DFT results

α-quartz O2Si [P3_221], H–As defect pair (H_i–As_Si), net spin 0 μB at charge 0 and 1 μB at charge -1 by DD-r2SCAN (remark: it has rearranged away from the named sites; one charge is never the lowest (negative U); from an extrapolated curve; such values missed their lab check) -> relaxation energy (charge -1, from the geometry of charge 0) 2.41 eV
zinc blende AlN with Gd on 4.17% of the cation sites, stress-free, one quasi-random Al46Gd2N48 cell by r2SCAN+rVV10 -> volume per cation site 21.37 Å³
amorphous InGaZnO4 cooled from the melt at 3 K/ps, O atom (neighbours Ga at 1.90 Å (which has 4 O), Zn at 1.95 Å (4 O), In at 2.18 Å (5 O), In at 2.36 Å (6 O); 2.63 Å from the defect) at an O vacancy (charge 0; the missing O was bonded to 1 In, 1 Ga and 2 Zn; nearest metals Ga at 1.5 Å, Zn at 1.5 Å, In at 2.2 Å, Zn at 2.5 Å and Zn at 3.6 Å) by LAK on r2SCAN geometries (remark: such values missed their lab check; a learned potential made the glass; the sign means little, as η is near 1) -> quadrupole coupling C_Q of ¹⁷O 2.77 MHz, field-gradient asymmetry η 0.81
the Al-rich antiphase boundary on (1 0 0) with displacement vector 1/2[1 -1 0] in L12 Al3Sc by RPBE (remark: not checked against measurements) -> antiphase boundary energy (at the chemical potential of elemental Al) 0.312 J/m²